Simulation summary

In2GaAl2P5 in R3m, at 1 GPa; GGA-PBEsol; softest optical mode frequency at q = 0 (negative if unstable) 43.13 cm-1
LaCo4Al3 in R-3m, at the lattice parameters of LaPt4Al3; r²SCAN; softest optical mode frequency at q = 0 (negative if unstable) 31.32 cm-1
La3Y3Zn3AlTl2 in Imm2; MACE-MPA-0 (machine-learned potential); softest optical mode frequency at q = 0 (negative if unstable) 30.81 cm-1
FeB-type TiSi in Pnma, +1% biaxial strain in the (001) plane, other dimensions held; r²SCAN; softest optical mode frequency at q = 0 (negative if unstable) 172.3 cm-1
CsVS3 in C2221; PET-OMat-S (machine-learned potential); softest optical mode frequency at q = 0 (negative if unstable) -72.81 cm-1
In3P2As in Pmn21; PET-OMAD-S (machine-learned potential); softest optical mode frequency at q = 0 (negative if unstable) 43.24 cm-1; lattice thermal conductivity at 300 K, averaged over x, y and z 22.19 W/m-K; κl,avg (300 K, no isotope scattering) 22.25 W/m-K
Ta2V2CN in P3m1; PET-OMAD-S (machine-learned potential); softest optical mode frequency at q = 0 (negative if unstable) 53.04 cm-1
Pd2Sn3 in P-3m1, at the lattice parameters of Pd2Ga3; HISS; softest optical mode frequency at q = 0 (negative if unstable) 107.0 cm-1
PdSeO3 in P2_1/m; r2SCAN+rVV10; softest optical mode frequency at q = 0 (negative if unstable) 101.5 cm-1
BAl3Sb4 in R3m; MACE-MPA-0 (machine-learned potential); softest optical mode frequency at q = 0 (negative if unstable) 42.46 cm-1
MgInAlSe4 in I-4, +1% isotropic strain within the (110) plane; r²SCAN; softest optical mode frequency at q = 0 (negative if unstable) 69.97 cm-1; relative permittivity εr (electronic contribution, averaged over directions) 5.293; zero-frequency electronic refractive index (directional average) 2.301
TaNbZnNi in P4mm; PET-OMat-S (machine-learned potential); softest optical mode frequency at q = 0 (negative if unstable) 95.74 cm-1
V2CO in P4/mmm; r²SCAN (remark: not the ground state; doubtful); softest optical mode frequency at q = 0 (negative if unstable) 157.7 cm-1
Sn2MoS3Te3 in P3m1; rVV10; softest optical mode frequency at q = 0 (negative if unstable) 14.57 cm-1
W8Hg in I4/mmm, on the lattice of Ta8Hg; PET-MAD-S 1.6 (machine-learned potential); softest optical mode frequency at q = 0 (negative if unstable) 63.61 cm-1
LaCuS2 in P3m1; GGA-PBEsol; softest optical mode frequency at q = 0 (negative if unstable) 73.22 cm-1; relative permittivity εr (electronic contribution, averaged over directions) 8.931; zero-frequency electronic refractive index (directional average) 2.989; birefringence (ne − no) -0.020
antiperovskite Sr3SnO in Pm-3m, -1.6% uniaxial strain along [001]; PBEsol+D3; softest optical mode frequency at q = 0 (negative if unstable) 86.08 cm-1
ZnGePAs in R3m, at 2 GPa; GGA-PBEsol; softest optical mode frequency at q = 0 (negative if unstable) 61.96 cm-1
LiZn2ScSe4 in I-42m, on the lattice of LiZn2GaSe4; HSE; softest optical mode frequency at q = 0 (negative if unstable) 65.54 cm-1
RbCa2Cl5 in Immm, +3.6% shear strain between [010] and [100]; PET-OMAD-S (machine-learned potential); softest optical mode frequency at q = 0 (negative if unstable) 38.19 cm-1
Y2SeH4 in R-3m; r2SCAN+D3(BJ); softest optical mode frequency at q = 0 (negative if unstable) 113.9 cm-1; relative permittivity εr (electronic contribution, averaged over directions) 7.351; zero-frequency electronic refractive index (directional average) 2.711
Ga2Te3 in I4_1md, +1.5% isotropic strain within the (001) plane; r²SCAN; softest optical mode frequency at q = 0 (negative if unstable) 32.27 cm-1; relative permittivity εr (electronic contribution, averaged over directions) 6.897; zero-frequency electronic refractive index (directional average) 2.626
ordered Nb0.5Ta0.5Al5 in P312; GGA-PBEsol; softest optical mode frequency at q = 0 (negative if unstable) 114.8 cm-1; basal-plane resistivity due to electron-phonon scattering at 300 K 64.64 uOhm cm; phonon resistivity ρph parallel to c at T = 300 K 51.38 uOhm cm; λ 0.777; mean free path le of conduction electrons at 300 K 3.572 nm
MgLa2Y in P4/mmm; GGA-PBEsol; softest optical mode frequency at q = 0 (negative if unstable) 27.67 cm-1
VMo3 in Fm-3m; LDA; softest optical mode frequency at q = 0 (negative if unstable) 226.5 cm-1
HfAg2 in P4/nmm; HISS; softest optical mode frequency at q = 0 (negative if unstable) 64.84 cm-1
ZrIn2Zn in I4/mmm; PET-OMat-S (machine-learned potential); softest optical mode frequency at q = 0 (negative if unstable) 66.74 cm-1
Ta2MoSi in Ama2; GGA-PBEsol; softest optical mode frequency at q = 0 (negative if unstable) 101.3 cm-1; λ 0.374; mean free path le of conduction electrons at 300 K 4.074 nm
V4Mo in R-3m, external pressure of 12 GPa; GGA-PBEsol; softest optical mode frequency at q = 0 (negative if unstable) 223.9 cm-1
PbSWO6 in P3, at the lattice parameters of BaSWO6; GGA-PBEsol; softest optical mode frequency at q = 0 (negative if unstable) 69.40 cm-1
LiLa2TaS4O2 in P1; MACE-MPA-0 (machine-learned potential); softest optical mode frequency at q = 0 (negative if unstable) 61.55 cm-1
ordered Ga0.4Al0.6As in I-4m2; PET-MAD-S 1.6 (machine-learned potential); softest optical mode frequency at q = 0 (negative if unstable) 62.84 cm-1; lattice thermal conductivity at 300 K, averaged over x, y and z 34.17 W/m-K; κ_lat ⊥ c at 300 K 39.63 W/m-K; κl,avg (300 K, no isotope scattering) 34.65 W/m-K